Formula; Case; Method; Remark; Harmonic wavenumber [cm-1]
amorphous HfO2 with 6.7 OH per nm²; "band of the antisymmetric Hf-O stretch of O bonded to three Hf (mixed with the skeletal bend at Hf bonded to two Cl and four O; Hf-O stretch of O bonded to two Hf; one mode per cell) at the reacting site after the step O-H* + O-HfCl3* → (O)2HfCl2* + HCl (earlier: HfCl4 binds at O-H and loses Cl as HCl), 1.2 nm² cell"; PBEsol; "such values missed their lab check in r2SCAN+rVV10; one small patch, and a learned potential made the glass; the product may have lower forms"; 721
hydroxylated α-cristobalite SiO2(101) (single silanols, 4.9 OH/nm²); "band of the Hf-O stretch of OH bonded to Hf (mixed with the bend of OH bonded to Hf; the 2nd highest in wavenumber of 3 such; one mode per cell) at the reacting site before the step Hf-O-H* + ZnEt2 → Hf-O-ZnEt* + C2H6 (earlier: HfCl4 binds at O-H and loses Cl as HCl, then H2O replaces the grafted group's Cl with OH, releasing HCl (three times)), supercell cross-section 1.6 nm²"; r2SCAN+rVV10; "such values missed their lab check in r2SCAN+rVV10; less sure, as it couples to atoms that were held"; 616
β-Si3N4(0001) with 6.0 NH2 and 6.0 NH per nm²; band of the scissor of NH2 bonded to Hf and Si (one mode per cell) at the reacting site after the step N-Hf(NH2)(NEtMe)2* + NH3 → N-Hf(NH2)2(NEtMe)* + HNEtMe (earlier: Hf(NEtMe)4 binds at N-H and loses NEtMe as HNEtMe, then NH3 replaces the grafted group's NEtMe with NH2, releasing HNEtMe), 1.5 nm² cell; rev-vdW-DF2; "such values missed their lab check in r2SCAN+rVV10; the product may have lower forms"; 1536
bare Ru(0001); "band of the torsion of CH3 bonded to three Ru (mixed with the rock of CH3 bonded to three Ru; one mode per cell) at the reacting site after the step SiMe3* → SiMe2* + Me* (earlier: SiMe3(NMe2) dissociates at its bond to NMe2), 1.0 nm² cell"; PBEsol; "such values missed their lab check in r2SCAN+rVV10; the product may have lower forms"; 499